Within r²SCAN, TiZr in Pmma, No. 51 is found to have an atomic volume of 20 A^3/atom.